Computed values

Crystal  Space group  Theory  Remark  Top optical phonon [cm-1]
Co2NiGe2  R3m  GGA-PBEsol  without LO-TO splitting  280